DFT results

ScPtCu2 (I4/mmm); r2SCAN; bulk modulus K: 152 GPa